PBEsol gives Fe6In2SnPb3 in Imm2, orthorhombic (remark: not the ground state) a magnetization M of 0.95 μ_B/atom.
HSE06 gives Zn substituting for Ta in TaTe4 in C2/c (1 in 6) a calculated energy gap between occupied and unoccupied states of 0.000 eV.
LDA gives Ca2VO3 in Immm a maximum site-projected spin moment of 2.738 Bohr magnetons.
r2SCAN+rVV10 gives a freestanding sheet of MnCoS2 in P-4m2, tetragonal (2 layers) a WF of 5.02 eV.
r2SCAN predicts that the (10-11) facet of V2S3 (vanadium(III) sulfide) in R-3c, rhombohedral (9.3 Å film) has an electronic density of states near the Fermi level (within about 0.2 eV) of 0.666 states/eV per atom.
HSE06 predicts that TaMn4Zn in F-43m (remark: doubtful) has a maximum site-projected spin moment of 2.495 Bohr magnetons.
PBEsol predicts that a freestanding sheet of SrCdAsI in R-3m, rhombohedral (1 layer) has a calculated minimum direct energy gap of 0.615 eV.
HSE06 predicts that Zr5In(100) in Cmmm, orthorhombic (6.6 Å film) has a calculated Eg of 0.00 eV.
HISS gives TlSnCl3 (thallium tin trichloride) in R-3, rhombohedral a calculated largest gap near EF of 4.535 eV and a calculated energy gap between occupied and unoccupied states of 4.535 eV.
PET-OMat-S (machine-learned potential) gives Sc2TiMnSi2(001) in P-4m2, tetragonal (14.1 Å film) a surface energy γ of 0.86 J/m2.
PET-OMat-S (machine-learned potential) gives Nb3W3Mo2(100) in Immm, orthorhombic (9.0 Å film) a surface energy γ of 2.70 J/m2.
HSE06 predicts that Pd2ZnSi2 in C2/m, monoclinic has a V/N of 16.0 Å3/atom.